Simulation summary

With DFT-r2SCAN, we obtain for Ga1 O24 P6 Sb3 (#146) (remark: signs depend on the cell's orientation) a piezoelectric matrix element e<sub>11</sub> (stress-charge form) of 0.01 C m⁻², a piezoelectric matrix element e<sub>14</sub> (stress-charge form) of 0.00 C m⁻², a piezoelectric matrix element e<sub>15</sub> (stress-charge form) of -0.04 C m⁻², a piezoelectric matrix element e<sub>22</sub> (stress-charge form) of -0.02 C m⁻², a piezoelectric matrix element e<sub>31</sub> (stress-charge form) of -0.06 C m⁻² and a piezoelectric matrix element e<sub>33</sub> (stress-charge form) of -0.07 C m⁻².

With DFT-r2SCAN, we obtain for Mg2CdS3 (Fdd2) (remark: signs depend on the cell's orientation) a piezoelectric matrix element e<sub>15</sub> (stress-charge form) of 0.30 C m⁻², a piezoelectric matrix element e<sub>24</sub> (stress-charge form) of -0.30 C m⁻², a piezoelectric matrix element e<sub>31</sub> (stress-charge form) of 0.30 C m⁻², a piezoelectric matrix element e<sub>32</sub> (stress-charge form) of -0.30 C m⁻² and a piezoelectric matrix element e<sub>33</sub> (stress-charge form) of 0.00 C m⁻².

Calculations on Co2 F7 K3 (#5) with r2SCAN+U and HSE06 (remark: signs depend on the cell's orientation) yield a piezoelectric matrix element e<sub>34</sub> (stress-charge form) of 0.02 C m⁻² and a piezoelectric matrix element e<sub>36</sub> (stress-charge form) of -0.01 C m⁻².

With r2SCAN+U and HSE06, we obtain for Bi3 Fe3 O12 Sr1 Ti1 (#146) (remark: signs depend on the cell's orientation) a piezoelectric matrix element e<sub>11</sub> (stress-charge form) of 0.19 C m⁻², a piezoelectric matrix element e<sub>14</sub> (stress-charge form) of 0.11 C m⁻², a piezoelectric matrix element e<sub>15</sub> (stress-charge form) of -3.29 C m⁻², a piezoelectric matrix element e<sub>22</sub> (stress-charge form) of 0.99 C m⁻², a piezoelectric matrix element e<sub>31</sub> (stress-charge form) of -2.37 C m⁻² and a piezoelectric matrix element e<sub>33</sub> (stress-charge form) of -3.54 C m⁻².

With r2SCAN+U and HSE06, we obtain for Mg2 O6 Sc1 W1 (#1) (remark: signs depend on the cell's orientation) a piezoelectric matrix element e<sub>11</sub> (stress-charge form) of 0.25 C m⁻², a piezoelectric matrix element e<sub>12</sub> (stress-charge form) of 0.31 C m⁻², a piezoelectric matrix element e<sub>13</sub> (stress-charge form) of 0.26 C m⁻², a piezoelectric matrix element e<sub>14</sub> (stress-charge form) of -0.10 C m⁻², a piezoelectric matrix element e<sub>15</sub> (stress-charge form) of 0.68 C m⁻² and a piezoelectric matrix element e<sub>16</sub> (stress-charge form) of -0.49 C m⁻².

With r2SCAN+rVV10 and r2SCAN, we obtain for CuH<sub>10</sub>C<sub>10</sub>P<sub>2</sub>O<sub>2</sub>I (#5) (remark: signs depend on the cell's orientation) a piezoelectric matrix element e<sub>14</sub> (stress-charge form) of 0.01 C m⁻², a piezoelectric matrix element e<sub>16</sub> (stress-charge form) of -0.09 C m⁻², a piezoelectric matrix element e<sub>21</sub> (stress-charge form) of -0.04 C m⁻², a piezoelectric matrix element e<sub>22</sub> (stress-charge form) of -0.06 C m⁻², a piezoelectric matrix element e<sub>23</sub> (stress-charge form) of -0.03 C m⁻² and a piezoelectric matrix element e<sub>25</sub> (stress-charge form) of 0.02 C m⁻².

With r2SCAN+rVV10 and r2SCAN, we obtain for Ag2 S1 Se2 Sn1 (#36) (remark: signs depend on the cell's orientation) a piezoelectric matrix element e<sub>15</sub> (stress-charge form) of -0.17 C m⁻², a piezoelectric matrix element e<sub>24</sub> (stress-charge form) of -0.10 C m⁻², a piezoelectric matrix element e<sub>31</sub> (stress-charge form) of -0.25 C m⁻², a piezoelectric matrix element e<sub>32</sub> (stress-charge form) of -0.27 C m⁻² and a piezoelectric matrix element e<sub>33</sub> (stress-charge form) of 0.15 C m⁻².

With DFT-r2SCAN, we obtain for N3 Nb1 Sr2 (#36) (remark: signs depend on the cell's orientation) a piezoelectric matrix element e<sub>15</sub> (stress-charge form) of -0.20 C m⁻², a piezoelectric matrix element e<sub>24</sub> (stress-charge form) of -0.12 C m⁻², a piezoelectric matrix element e<sub>31</sub> (stress-charge form) of -0.42 C m⁻², a piezoelectric matrix element e<sub>32</sub> (stress-charge form) of -0.46 C m⁻² and a piezoelectric matrix element e<sub>33</sub> (stress-charge form) of 1.09 C m⁻².

Calculations on Rb2 S3 (#36) with r2SCAN+rVV10 and r2SCAN (remark: signs depend on the cell's orientation) yield a piezoelectric matrix element e<sub>15</sub> (stress-charge form) of -0.01 C m⁻², a piezoelectric matrix element e<sub>24</sub> (stress-charge form) of -0.04 C m⁻², a piezoelectric matrix element e<sub>31</sub> (stress-charge form) of 0.18 C m⁻², a piezoelectric matrix element e<sub>32</sub> (stress-charge form) of -0.02 C m⁻² and a piezoelectric matrix element e<sub>33</sub> (stress-charge form) of -0.04 C m⁻².

With r2SCAN+rVV10 and r2SCAN, we obtain for ordered Bi<sub>2</sub>Te<sub>1.5</sub>Se<sub>1.5</sub> (#160) (remark: signs depend on the cell's orientation) a piezoelectric matrix element e<sub>15</sub> (stress-charge form) of -0.14 C m⁻², a piezoelectric matrix element e<sub>22</sub> (stress-charge form) of -0.12 C m⁻², a piezoelectric matrix element e<sub>31</sub> (stress-charge form) of -0.09 C m⁻² and a piezoelectric matrix element e<sub>33</sub> (stress-charge form) of -0.24 C m⁻².

Calculations on SrCu4TiO(PO4)4 (P4212) with r2SCAN and HSE06 (remark: signs depend on the cell's orientation) yield a piezoelectric matrix element e<sub>14</sub> (stress-charge form) of 0.21 C m⁻².

Calculations on Ge1 K1 La1 Se4 (#4) with r2SCAN+rVV10 and r2SCAN (remark: signs depend on the cell's orientation) yield a piezoelectric matrix element e<sub>34</sub> (stress-charge form) of -0.03 C m⁻² and a piezoelectric matrix element e<sub>36</sub> (stress-charge form) of 0.04 C m⁻².

Calculations on Ca3LaP3 (P213) with DFT-r2SCAN (remark: signs depend on the cell's orientation) yield a piezoelectric matrix element e<sub>14</sub> (stress-charge form) of 0.28 C m⁻².

With DFT-r2SCAN, we obtain for In1 O19 Ta7 (#188) (remark: signs depend on the cell's orientation) a piezoelectric matrix element e<sub>22</sub> (stress-charge form) of -0.24 C m⁻².

Calculations on Fe1 Nb2 Pt1 Sn2 (#122) with DFT-r2SCAN (remark: signs depend on the cell's orientation) yield a piezoelectric matrix element e<sub>14</sub> (stress-charge form) of 1.55 C m⁻² and a piezoelectric matrix element e<sub>36</sub> (stress-charge form) of 2.10 C m⁻².

Calculations on BaSr2CaSb2O (I4mm) with r2SCAN+rVV10 and r2SCAN (remark: signs depend on the cell's orientation) yield a piezoelectric matrix element e<sub>15</sub> (stress-charge form) of 0.34 C m⁻², a piezoelectric matrix element e<sub>31</sub> (stress-charge form) of 0.12 C m⁻² and a piezoelectric matrix element e<sub>33</sub> (stress-charge form) of -1.08 C m⁻².

With DFT-r2SCAN, we obtain for Ir1 O4 Ta1 (#109) (remark: signs depend on the cell's orientation) a piezoelectric matrix element e<sub>15</sub> (stress-charge form) of -0.50 C m⁻², a piezoelectric matrix element e<sub>31</sub> (stress-charge form) of -0.03 C m⁻² and a piezoelectric matrix element e<sub>33</sub> (stress-charge form) of 1.21 C m⁻².

Calculations on F4 Mg1 Sr1 (#36) with DFT-r2SCAN (remark: signs depend on the cell's orientation) yield a piezoelectric matrix element e<sub>15</sub> (stress-charge form) of 0.08 C m⁻², a piezoelectric matrix element e<sub>24</sub> (stress-charge form) of 1.25 C m⁻², a piezoelectric matrix element e<sub>31</sub> (stress-charge form) of 0.05 C m⁻², a piezoelectric matrix element e<sub>32</sub> (stress-charge form) of -0.05 C m⁻² and a piezoelectric matrix element e<sub>33</sub> (stress-charge form) of -0.39 C m⁻².

Calculations on Al1 Ba2 Bi1 Se5 (#36) with r2SCAN+rVV10 and r2SCAN (remark: signs depend on the cell's orientation) yield a piezoelectric matrix element e<sub>15</sub> (stress-charge form) of 0.26 C m⁻², a piezoelectric matrix element e<sub>24</sub> (stress-charge form) of 0.00 C m⁻², a piezoelectric matrix element e<sub>31</sub> (stress-charge form) of 0.06 C m⁻², a piezoelectric matrix element e<sub>32</sub> (stress-charge form) of 0.33 C m⁻² and a piezoelectric matrix element e<sub>33</sub> (stress-charge form) of -0.12 C m⁻².

With r2SCAN+U and HSE06, we obtain for Mn2TiO4 (P4322) (remark: signs depend on the cell's orientation) a piezoelectric matrix element e<sub>14</sub> (stress-charge form) of -0.02 C m⁻².

Calculations on NiIn2GeO6 (R3) with r2SCAN+U and HSE06 (remark: signs depend on the cell's orientation) yield a piezoelectric matrix element e<sub>11</sub> (stress-charge form) of -0.11 C m⁻², a piezoelectric matrix element e<sub>14</sub> (stress-charge form) of 0.11 C m⁻², a piezoelectric matrix element e<sub>15</sub> (stress-charge form) of -0.20 C m⁻², a piezoelectric matrix element e<sub>22</sub> (stress-charge form) of 0.07 C m⁻², a piezoelectric matrix element e<sub>31</sub> (stress-charge form) of -0.56 C m⁻² and a piezoelectric matrix element e<sub>33</sub> (stress-charge form) of -1.76 C m⁻².

Calculations on ordered Sr<sub>1.25</sub>Ca<sub>0.75</sub>Si (#6) with DFT-r2SCAN (remark: signs depend on the cell's orientation) yield a piezoelectric matrix element e<sub>31</sub> (stress-charge form) of 0.00 C m⁻², a piezoelectric matrix element e<sub>32</sub> (stress-charge form) of -0.11 C m⁻², a piezoelectric matrix element e<sub>33</sub> (stress-charge form) of 0.11 C m⁻² and a piezoelectric matrix element e<sub>35</sub> (stress-charge form) of 0.11 C m⁻².

Calculations on Co1 O6 Sb1 Zr1 (#102) with r2SCAN+U and HSE06 (remark: signs depend on the cell's orientation) yield a piezoelectric matrix element e<sub>15</sub> (stress-charge form) of -0.42 C m⁻², a piezoelectric matrix element e<sub>31</sub> (stress-charge form) of -0.46 C m⁻² and a piezoelectric matrix element e<sub>33</sub> (stress-charge form) of 0.07 C m⁻².

With r2SCAN+rVV10 and r2SCAN, we obtain for C6H15NO8 (P21) (remark: signs depend on the cell's orientation) a piezoelectric matrix element e<sub>14</sub> (stress-charge form) of -0.05 C m⁻², a piezoelectric matrix element e<sub>16</sub> (stress-charge form) of 0.03 C m⁻², a piezoelectric matrix element e<sub>21</sub> (stress-charge form) of 0.13 C m⁻², a piezoelectric matrix element e<sub>22</sub> (stress-charge form) of 0.73 C m⁻², a piezoelectric matrix element e<sub>23</sub> (stress-charge form) of 0.19 C m⁻² and a piezoelectric matrix element e<sub>25</sub> (stress-charge form) of -0.02 C m⁻².